When SrAlGaGe$_{2}$O$_{8}$ in P3, no. 143 is calculated with r2SCAN (remark: doubtful: the cell and its end members may not have kept one structure), the formation energy referenced to the P$\bar{3}$ phases of SrAl$_{2}$Ge$_{2}$O$_{8}$ and SrGa$_{2}$Ge$_{2}$O$_{8}$ is 1.490 meV atom⁻¹.